Simulation summary

According to PBEsol, Ga₂BAs₃(100) surface [No. 119] (d_slab = 5.6 Å) has a surface energy of 0.8 J/m2. At the BLYP level, CrNi₂(001) surface [No. 139] (d_slab = 5.3 Å) (remark: doubtful: it includes the strain energy of another functional's geometry) shows a surface energy of 1.6 J/m2. At the PBEsol level, Mg₂Y₃Ag(110) surface [No. 123] (d_slab = 10.4 Å) shows a surface energy of 1.1 J/m2. According to HISS, Ca₆PdAu₅(010) surface [No. 65] (d_slab = 22.6 Å) (remark: doubtful: it includes the strain energy of another functional's geometry) has a surface energy of 0.6 J/m2. At the PBEsol level, FeCo₂Ni₂(110) surface [No. 107] (d_slab = 5.2 Å) shows a surface energy of 2.9 J/m2. At the HSE06 level, Ru₂Co₃(100) surface [No. 12] (d_slab = 7.2 Å) (remark: doubtful: it includes the strain energy of another functional's geometry) shows a surface energy of 2.4 J/m2. At the PET-OMAD-S (machine-learned potential) level, Y₃Sn₇(100) surface [No. 65] (d_slab = 8.7 Å) shows a surface energy of 0.8 J/m2. At the SevenNet-0 (machine-learned potential) level, NiCuAl₃(11-20) surface [No. 160] (d_slab = 8.3 Å) shows a surface energy of 1.1 J/m2. At the r2SCAN+D3(BJ) level, silver aluminum oxide(110) surface [No. 122] (d_slab = 5.2 Å) (remark: doubtful: it includes the strain energy of another functional's geometry) shows a surface energy of 1.7 J/m2. At the PBEsol level, Zr₅RhZn₄(110) surface [No. 123] (d_slab = 7.0 Å) shows a surface energy of 1.8 J/m2. At the WC level, SnSSe(001) surface [No. 216] (d_slab = 10.6 Å) (remark: doubtful: it includes the strain energy of another functional's geometry) shows a surface energy of 0.3 J/m2. At the r2SCAN+D4+SOC level, the (001) surface of Bi5Se8 [F-43m] (6.0 Å film) (remark: doubtful: it includes the strain energy of another functional's geometry) shows a surface energy of 0.2 J/m2. According to HSE06, Pt₆NiZn₂(010) surface [No. 69] (d_slab = 11.2 Å) (remark: doubtful: it includes the strain energy of another functional's geometry) has a surface energy of 1.2 J/m2. At the PET-OMat-S (machine-learned potential) level, Fe₂Co₅Ni₂Si(110) surface [No. 123] (d_slab = 3.5 Å) shows a surface energy of 2.2 J/m2. At the PBEsol level, TaPd₅Al₄(110) surface [No. 123] (d_slab = 6.3 Å) shows a surface energy of 1.6 J/m2. According to HSE12s+SOC, the (100) surface of TiRh2Si [I4/mmm] (7.8 Å film) (remark: doubtful: it includes the strain energy of another functional's geometry) has a surface energy of 2.5 J/m2. At the WC level, Pt₂NiZn(100) surface [No. 139] (d_slab = 7.8 Å) (remark: doubtful: it includes the strain energy of another functional's geometry) shows a surface energy of 2.1 J/m2. At the LDA level, Cu3Au-type MnPt₃(311) surface (d_slab = 7.0 Å) (remark: doubtful: it includes the strain energy of another functional's geometry) shows a surface energy of 2.9 J/m2. According to PET-OMat-S (machine-learned potential), Mg₂Pd₃Sn₂(11-20) surface [No. 160] (d_slab = 11.2 Å) has a surface energy of 0.8 J/m2. According to r²SCAN, ScAgSn(10-10) surface [No. 186] (d_slab = 15.8 Å) has a surface energy of 1.4 J/m2. At the r²SCAN level, the (001) surface of Sc2Se3 [Fddd] (5.7 Å film) shows a surface energy of 0.6 J/m2. According to r2SCAN+SOC, TiIrGe(11-20) surface [No. 187] (d_slab = 8.5 Å) (remark: doubtful: it includes the strain energy of another functional's geometry) has a surface energy of 2.1 J/m2. At the LDA level, the (110) surface of TaCo2Al [Fm-3m] (8.3 Å film) (remark: doubtful: it includes the strain energy of another functional's geometry) shows a surface energy of 2.4 J/m2. At the r²SCAN level, the (100) surface of Mn2Pd6Ag [C2/m] (8.2 Å film) (remark: not the ground state) shows a surface energy of 1.7 J/m2.